MnCuZn4 (P4/mmm) by r2SCAN+SOC -> spin magnetisation 0.54 T